First-principles data

At the r²SCAN level, Co2Ga2Sn (P-3m1) shows a plasma frequency of 3.34 eV, a √⟨v_F²⟩ of 3.46 ×10⁵ m/s, a bulk resistivity × electron mean free path of 16.3 ×10⁻¹⁶ Ω m², an ωp,min of 3.29 eV, a Drude plasma energy (maximum over directions) of 3.37 eV and a resistivity–mean free path product along the best axis of 16.0 ×10⁻¹⁶ Ω m².

At the r²SCAN level, Mg6AlSn (No. 38) shows a plasma frequency of 6.20 eV, a √⟨v_F²⟩ of 9.64 ×10⁵ m/s, a bulk resistivity × electron mean free path of 13.0 ×10⁻¹⁶ Ω m², an ωp,min of 5.95 eV, a Drude plasma energy (maximum over directions) of 6.63 eV and a resistivity–mean free path product along the best axis of 11.6 ×10⁻¹⁶ Ω m².

At the r2SCAN+rVV10 level, CrSiTe4 (C2/m) shows a plasma frequency of 2.83 eV, a √⟨v_F²⟩ of 5.53 ×10⁵ m/s, a bulk resistivity × electron mean free path of 35.3 ×10⁻¹⁶ Ω m², an ωp,min of 1.30 eV, a Drude plasma energy (maximum over directions) of 3.49 eV and a resistivity–mean free path product along the best axis of 23.3 ×10⁻¹⁶ Ω m².

At the r²SCAN level, CaFeSi3 (I4mm) shows a plasma frequency of 2.49 eV, a √⟨v_F²⟩ of 2.79 ×10⁵ m/s, a bulk resistivity × electron mean free path of 24.6 ×10⁻¹⁶ Ω m², an ωp,min of 2.06 eV, a Drude plasma energy (maximum over directions) of 2.67 eV and a resistivity–mean free path product along the best axis of 21.5 ×10⁻¹⁶ Ω m².

According to r²SCAN, UCoGa5 (No. 123) has a plasma frequency of 3.11 eV, a √⟨v_F²⟩ of 3.62 ×10⁵ m/s, a bulk resistivity × electron mean free path of 20.2 ×10⁻¹⁶ Ω m², an ωp,min of 2.87 eV, a Drude plasma energy (maximum over directions) of 3.22 eV and a resistivity–mean free path product along the best axis of 19.9 ×10⁻¹⁶ Ω m².

According to r²SCAN, Hf4InGe7 (No. 119) has a plasma frequency of 2.84 eV, a √⟨v_F²⟩ of 5.26 ×10⁵ m/s, a bulk resistivity × electron mean free path of 34.5 ×10⁻¹⁶ Ω m², an ωp,min of 1.88 eV, a Drude plasma energy (maximum over directions) of 3.22 eV and a resistivity–mean free path product along the best axis of 27.2 ×10⁻¹⁶ Ω m².

According to r²SCAN, SrPtAuIn2 (No. 129) has a plasma frequency of 4.70 eV, a √⟨v_F²⟩ of 6.58 ×10⁵ m/s, a bulk resistivity × electron mean free path of 15.6 ×10⁻¹⁶ Ω m², an ωp,min of 3.77 eV, a Drude plasma energy (maximum over directions) of 5.10 eV and a resistivity–mean free path product along the best axis of 13.0 ×10⁻¹⁶ Ω m².

At the r²SCAN level, La8CoNi2 (No. 12) shows a plasma frequency of 1.94 eV, a √⟨v_F²⟩ of 2.26 ×10⁵ m/s, a bulk resistivity × electron mean free path of 32.0 ×10⁻¹⁶ Ω m², an ωp,min of 1.66 eV, a Drude plasma energy (maximum over directions) of 2.24 eV and a resistivity–mean free path product along the best axis of 25.2 ×10⁻¹⁶ Ω m².